HSE06 hybrid DFT predicts that a substitutional W impurity at the Zr site in polar orthorhombic zirconium dioxide has a distance between W and its nearest neighbor O in the +2 charge state of 1.81 angstrom, a W off-site displacement, q = +2 of 0.03 angstrom, a distance between W and its nearest neighbor O in the +1 charge state of 1.93 angstrom, a W off-site displacement, q = +1 of 0.04 angstrom, a distance between W and its nearest neighbor O in the 0 charge state of 2.03 angstrom and a W off-site displacement, q = 0 of 0.06 angstrom.